Simulation summary

With DFT-PBEsol, we obtain for YNi4In [F-43m] a Drude ħω_p (rms average over x, y and z) of 3.026 eV, a directionally averaged resistivity–mean free path product of 14.68 10⁻¹⁶ Ω m², a polycrystalline Poisson's ratio ν (Hill average) of 0.323, a longitudinal acoustic velocity (polycrystalline average) of 5.186 km s⁻¹, a transverse sound velocity vt of the polycrystalline aggregate of 2.654 km s⁻¹ and a θD from the mean sound velocity of 367.5 K.

With PBEsol+SOC, we obtain for WMo2Ta [P4/mmm] a calculated electronic band gap of 0.0 eV.